First-principles data

Pb10ZnCdTe12 (C2/m) / DFT-HSE06 (remark: doubtful: it includes the strain energy of another functional's geometry) / alloy formation enthalpy from the C2/m parent compounds Pb₅ZnTe₆ and Pb₅CdTe₆ 0.014 meV per atom